Computed values

Calculations on Sr-doped polar orthorhombic Hf0.5Zr0.5O2 (Pca2₁) with Sr on 6.25% of cation sites and charge-compensating vacancies on 3.12% of O sites ((001) film, -2% biaxial strain, one Hf15Zr15Sr2O62 SQS, lowest-barrier unconstrained switching path found, 32 f.u.) with HSE06 on r2SCAN+rVV10 geometries (remark: not checked against measurements; the path passes a structure below both polar states) yield a switching barrier of 14.9 meV per formula unit. Calculations on P42/nmc tetragonal HfO2 containing 6.25% barium and 6.25% tungsten on the metal sites (zero pressure, one Hf28Ba2W2O64 SQS) with r²SCAN (remark: the same calculation in r2SCAN+rVV10 missed its lab check; the tetragonal cell is distorted, and is tetragonal only on average) yield a mean static permittivity (at fixed strain) of 34.1, a lowest principal static permittivity (at fixed strain) of 23.0, a middle principal static permittivity (at fixed strain) of 38.2 and a highest principal static permittivity (at fixed strain) of 41.2. With r2SCAN with semicore states, we obtain for an O atom (bonded to 1 In and 2 Ga at 1.94 to 2.19 Å) in amorphous In-Ga-O with In:Ga = 1:2 (quenched structure 3, no defects) (remark: such values missed their lab check; a learned potential made the glass) a quadrupole coupling C_Q of ¹⁷O of 2.99 MHz. Calculations on an ordered monolayer of the carboxylic acid C8H8O2 (R-COOH → RCOO* + H*, R = benzyl, H* on a surface anion) on clean monoclinic ZrO2(-111) (surface density 2.25 molecules per nm², 1 in each cell) with rev-vdW-DF2 (remark: this kind of calculation missed its lab check; such tilts were far too large) yield a tilt of the tails from the surface normal of 90 degrees. With HSE, we obtain for hydrogen interstitial (H_i) in amorphous SnO2 (site average) (remark: a learned potential made the glass; not checked against measurements; some of its traps are shallow in r2SCAN, and may ionise in a larger cell) an energy as a hydroxyl beside two trapped electrons less that as a hydride (charge -1) of -1.30 eV. With B3LYP-D4/C-PCM, we obtain for the intermediate in the aqueous cleavage of the Si-O bond of Si(OSiH3)(CH3)2-OSiH3 (a cluster model of a low-k organosilicate) by OH⁻ with N(CH3)4⁺ (3 further explicit waters, etchant at 1 mol/L, its parts already together, associative path; at this point: adduct) a Si-O distance (bond to the leaving group) of 1.898 Å. Calculations on gaseous SiCp (name: (cyclopentadienyl)silicon) with G0W0@ωB97X-D3(BJ)//ωB97X-D3(BJ) (remark: not checked against measurements) yield a binding energy of occupied level 7 (counted from the highest, with levels of like energy grouped) of 11.1 eV, a binding energy of occupied level 8 (counted from the highest, with levels of like energy grouped) of 13.4 eV, a binding energy of occupied level 9 (counted from the highest, with levels of like energy grouped) of 13.9 eV, a binding energy of occupied level 10 (counted from the highest, with levels of like energy grouped) of 14.1 eV, a binding energy of occupied level 11 (counted from the highest, with levels of like energy grouped) of 15.5 eV and a binding energy of occupied level 12 (counted from the highest, with levels of like energy grouped) of 15.9 eV. With r²SCAN, we obtain for an O vacancy with added H near the interface of amorphous La2O3 on amorphous SiO2 (1.6 Å into the amorphous SiO2 from interface 1) (remark: one site in one model; the defect moves or rebonds away from this site; the passivant doesn't stay bonded at the defect; an unsure charge correction; its depth differs with its charge; not checked against measurements) a binding energy (positive if bound) relative to a free H atom (Fermi level at the VBM of amorphous La2O3) of 5.22 eV and a binding energy (positive if bound) relative to a free H atom (Fermi level at mid-gap of amorphous La2O3) of 3.36 eV. With PBEsol on rescaled r2SCAN geometries, we obtain for H trapped at a vacancy of Ta in Ta4N5 (I4/m) (H next to 1 N, including the vacancy's formation, H taken from H2 gas, removed Ta referred to the pure element) (remark: not checked against measurements) a solution energy (without zero-point energy) of 2.97 eV and a solution energy (with zero-point energy from r2SCAN) of 3.14 eV. Calculations on Rh at the Hf position in ordered Hf0.5Zr0.5O2 (P-1) (chemically ordered alloy) with r²SCAN (remark: this charge state isn't settled) yield a distance from the Rh atom to its nearest neighbour, O (charge +4) of 1.86 Å and a displacement of the Rh atom from the lattice site (charge +4) of 0.43 Å. Calculations on Li-doped polar orthorhombic Hf0.5Zr0.5O2 (Pca2₁) with Li on 6.25% of cation sites and charge-compensating vacancies on 4.69% of O sites (zero pressure, one Hf15Zr15Li2O61 SQS) with HSE06 on r2SCAN+rVV10 geometries (remark: not checked against measurements; the polar phase is strongly distorted) yield a calculated band gap (counting any defect levels) of 5.51 eV. With ωB97M-V/SMD//B3LYP-D4, we obtain for the second transition state in the aqueous cleavage of the Si-O bond of Si(OH)2-O in the ring Si(OH)2O(SiH2O)4 (a cluster model of SiO2) by F⁻ with NH4⁺ (3 further explicit waters, etchant at 1 mol/L, its parts already together, associative path; at this point: Si-O breaks) a Si-O Wiberg bond order (bond to the leaving group) of 0.21, an intrinsic atomic orbital charge on the central Si of 1.94 e and an intrinsic atomic orbital charge on the leaving O of -1.03 e. With RPBE on r2SCAN+rVV10 geometries, we obtain for a shorted capacitor of tetragonal (P4mm) PbTiO3 (001) between Ni-ended NiAl(001) electrodes (16 cation planes thick, ending in TiO2 below and PbO above, CsCl-type NiAl strained to fit the film, abrupt single-domain model) (remark: not checked against measurements) an energy difference between the polarities (polarized up minus down) of -1.86 J/m². With CCSD(T)//ωB97X-D3(BJ), we obtain for the gas-phase dissociative electron attachment e⁻ + AlCl2(OPh) → AlCl(OPh)⁻ + Cl (remark: not checked against measurements) a thermochemical threshold energy at 0 K of 2.71 eV. Calculations on the recoil ejection of SiH from the surface of H/Si(100) at a coverage of 1.7 nm⁻² (substrate initially bare with p(2×2) buckled dimers) (whole SiH group kicked along the outward surface normal, 3 Si–Si bonds to the surface, group's Si atom 1.38 Å below the topmost atom, 1.18 nm² cell, 0 K) with r2SCAN molecular dynamics (remark: not checked against measurements) yield an outward kinetic energy left to the SiH once it has escaped (estimated after a recoil of 9.505 eV) of 0.96 eV and an outward kinetic energy left to the SiH once it has escaped (estimated after a recoil of 9.945 eV) of 1.43 eV. Calculations on In:CdS in the wurtzite (P6₃mc) phase at [In] = 1.2×10²¹ cm⁻³ (6.25% of the Cd sites) (ordered neutral dopants, r2SCAN+rVV10 lattice parameters of the pristine host, spin-orbit coupling neglected) with LAK on r2SCAN geometries (remark: not checked against measurements; the mass is rough, as the band is strongly mixed) yield a band velocity relative to the undoped band's (corrected for the array's band folding, at the Fermi surface) of 0.94. With HSE06 ΔSCF on r2SCAN+rVV10 geometries, we obtain for a Cl atom (in Cl3Si; bonded to Si; one of 3 alike) of reacted SiCl4 (split into Cl3Si (on O) and Cl (on Al)) on (1-102) face of alpha-phase Al2O3, hydroxylated to 4.1 terminally bound and 4.1 bridge-bonded OH per nm² (adsorbed at a surface density of 0.82 × 10¹⁴ per cm²) (remark: not checked against measurements; other products may be lower) a core-level Cl 2p3/2 binding-energy shift (relative to Cl bonded to Si in gaseous SiCl4) of -0.67 eV. With PBEsol ΔSCF on r2SCAN+rVV10 geometries, we obtain for a C atom (bonded to 3 H and N; one of 8 alike) of intact adsorbed Hf(NMe2)4 on aminated m-HfO2(001) surface with bridging NH2 and bridging OH coverages of 3.8 and 3.8 nm⁻², respectively (adsorbed at a surface density of 0.95 × 10¹⁴ per cm²) (remark: not checked against measurements; the surface is metastable, as it has a lower form; at best metastable, as a reacted form is lower) a core-level C 1s binding-energy shift (relative to C bonded to 3 H and N in gaseous Hf(NMe2)4, a mean over 8 such atoms) of -1.47 eV. With r²SCAN, we obtain for Ga solute atom at the [1-10]-axis Σ3 symmetric tilt CSL boundary on the (112) plane of bcc Mo (substitutional at the most compressed Mo site, one solute per 0.73 nm²) (remark: this method missed its lab check) a segregation energy from a substitutional site in bulk Mo (negative if bound) of 0.07 eV. Calculations on aqueous [Sr(C6H4O2)(OH)(H2O)5]⁻ (square antiprismatic, singlet, ligand bound by 2 phenolic O; ligand, in any protonation state: catecholate) with ωB97M-V/SMD//B3LYP-D4 with 12 explicit outer waters (remark: a species often fell apart among outer waters) yield a total intrinsic atomic orbital charge on the outer waters of -0.42 e. Calculations on an In atom (bonded to 5 O; 2.84 Å from the defect) at an O vacancy holding one H (charge +1; as H on metal; the missing O was bonded to 2 In and 2 Zn; nearest metals Zn at 2.0 Å, In at 2.2 Å, Zn at 2.3 Å, In at 2.4 Å and In at 2.8 Å) in amorphous In-Zn oxide (In:Zn = 1:5) with r²SCAN (remark: not checked against measurements; a learned potential made the glass; without the cell's charged background, about 0.2 eV higher per unit of positive charge; with the core hole its sign may differ) yield an initial-state In 1s binding-energy shift (relative to its element's mean in the defect-free film) of 0.29 eV and an initial-state In 1s binding-energy shift (relative to the same atom without the defect) of 0.15 eV. With r2SCAN+rVV10, we obtain for 1L NbOClI (NbOI2 prototype) with alternating Cl and I bridges and Cl-bridged metal dimers (relaxed from a polar start) (remark: this method missed its lab check) a polar displacement of the metals along the metal-oxygen chain axis of 0.106 Å. With HISS, we obtain for an O vacancy in the interfacial region between Al2O3 and the As-terminated GaAs(001) substrate (2.2 Å into the amorphous Al2O3 from interface 1, the upper (001) face of GaAs terminated in arsenic, at a site bonded to 4 aluminum atoms) (remark: one site in one model; a nearby site is lower; a lower state of another sort isn't counted; includes a wider rearrangement of the stack; not converged with the cell's size; a lower structure may be missing; the same calculation in HSE06 missed its lab check) an effective correlation energy U (charge +1) of 0.06 eV. With ωB97X-D3(BJ), we obtain for the homogeneous gas-phase protolytic reaction between SiCl3CH3 and HCl producing SiCl4 and CH4 a Si-Cl distance (new bond in the first product) of 2.02 Å, a Si-Cl Mayer bond order (new bond in the first product) of 1.25, a Hirshfeld charge on the Si in the first product of 0.34 e, a H-C distance (new bond in the second product) of 1.10 Å and a H-C Mayer bond order (new bond in the second product) of 1.00. Calculations on an ordered monolayer of the carboxylic acid C19H38O2 (R-COOH → RCOO* + H*, R = octadecyl, H* on a surface anion) on clean h-La2O3(0001) surface (surface density 2.99 molecules per nm², 2 in each cell) with BEEF-vdW on rev-vdW-DF2 geometries (remark: this kind of calculation missed its lab check; such changes were mostly too negative; includes a rearrangement of the surface) yield a change in work function on coating (the step in the vacuum level, with no band bending) of -0.79 eV. With r2SCAN+rVV10, we obtain for Hf(NEtMe)4 adsorbed on bare wurtzite ZnO(10-10) (adsorbed without dissociation, 0.54/nm²) a deformation energy of the surface of 1.17 eV, a deformation energy of the adsorbate of 3.16 eV, an interaction energy of the deformed adsorbate and surface of -8.20 eV and a nonlocal dispersion term of the adsorption energy of -1.13 eV. Calculations on the reaction Si3H8* → SiH3SiH2* + SiH3* on Si-terminated tetragonal WSi2(112) precovered with 14.5 Si per nm² (1.24 nm² cell) with rev-vdW-DF2 (remark: the layer rearranges into a lower form than its reference; the search may have missed a lower arrangement of the layer) yield a Si-Si distance in the transition state (breaking bond) of 2.54 Å, a magnitude of the transition state's imaginary frequency (rigid slab) of 153 cm-1, a net Bader charge on the adsorbate in the transition state of 0.04 e and a zero-point correction to the forward barrier of -0.02 eV. Calculations on Y/Nb-codoped HfO2 in the antipolar Pbca phase, 6.25 cation% Y and 6.25 cation% Nb (on a (001) polar-phase template at -2% epitaxial strain, in its own energetically favored orientation, one Hf28Y2Nb2O64 quasirandom configuration) with HSE06 on r2SCAN+rVV10 geometries (remark: not checked against measurements) yield a highest filled level relative to the polar Pca21 film's (aligned at the anions) of -0.15 eV and a lowest empty level relative to the polar Pca21 film's (aligned at the anions) of -0.15 eV. Calculations on SiGe (F-43m) with O on 3.12% of the Si sites (7.3×10²⁰ cm⁻³) (ordered alloy, periodic array of neutral dopants, at the undoped r2SCAN lattice, site symmetry 3m, no spin-orbit coupling) with r²SCAN (remark: not checked against measurements; another form is close in energy, and other methods may prefer it; other states lie between the host-like edges) yield a calculated change in the band gap on doping (between the host-like band edges) of 0.224 eV. Calculations on an O atom (bonded to 3 Ga and 1 Zn; 2.91 Å from the defect) at an O vacancy (charge 0; the missing O was bonded to 1 Ga and 3 Zn; nearest metals Zn at 1.6 Å, Zn at 1.6 Å, Zn at 1.9 Å, Ga at 2.2 Å and Ga at 3.2 Å) in amorphous Ga-Zn-O with Ga:Zn = 1:1 with LAK on r2SCAN geometries (remark: such values missed their lab check; a learned potential made the glass) yield a quadrupole coupling C_Q of ¹⁷O of 2.78 MHz. With RPBE on rescaled r2SCAN geometries, we obtain for a freestanding (101) thin film (t = 0.66 nm) of Ru2Al3 (I4/mmm) (11 atomic layers, symmetric Al termination, as-cut d12 = 0.58 Å to the subsurface Al layer) a density of states at the Fermi level of 0.350 states/(eV atom). Calculations on an O atom (bonded to 3 Ga; 2.77 Å from the defect) at an O vacancy holding one H (charge +1; as H on metal; the missing O was bonded to 1 Ga and 3 Zn; nearest metals Ga at 1.8 Å, Zn at 2.3 Å, Zn at 2.4 Å, Zn at 2.5 Å and Zn at 3.6 Å) in amorphous Ga-Zn oxide (Ga:Zn = 1:2) with LAK on r2SCAN geometries (remark: such values missed their lab check; a learned potential made the glass) yield a quadrupole coupling C_Q of ¹⁷O of 5.35 MHz.